Computed values

At the r2SCAN meta-GGA level, NdNi₂Ge₂ (I4/mmm, #139) shows a √⟨u_c²⟩ of Nd at 298 K of 0.083 Å, a 298 K rms displacement ⟨u_⊥c²⟩^(1/2) of neodymium atoms of 0.072 Å, a √⟨u_c²⟩ of Ni at 298 K of 0.084 Å, a 298 K rms displacement ⟨u_⊥c²⟩^(1/2) of nickel atoms of 0.109 Å, a √⟨u_c²⟩ of Ge at 298 K of 0.087 Å and a 298 K rms displacement ⟨u_⊥c²⟩^(1/2) of germanium atoms of 0.088 Å.
At the r2SCAN meta-GGA level, Y₃Ge₅ (Fdd2, #43) shows an rms displacement of Y along the a axis at 298 K of 0.079 Å, an rms displacement u_rms of Y along [010] at T = 298 K of 0.080 Å, a √⟨u_c²⟩ of Y at 298 K of 0.081 Å, an rms displacement of Ge along the a axis at 298 K of 0.099 Å, an rms displacement u_rms of Ge along [010] at T = 298 K of 0.101 Å and a √⟨u_c²⟩ of Ge at 298 K of 0.097 Å.